DFT results

With r2SCAN, we obtain for Hg2Ti2O [P-3m1] an average volume per atom of 15.8 Å³/atom.
Calculations on a neutral Hf vacancy in Zn41Hf4Sc18 [P3] with r2SCAN yield a M_tot(with vacancy) − M_tot(pristine) of 3.15 μB.
With r2SCAN, we obtain for Co16Nb15TiGe12Si4 [Pm] a formation energy from the elements of -0.50 eV per atom.
With r2SCAN, we obtain for RhZnTlSe3 [R3m] an average volume per atom of 22.9 Å³/atom.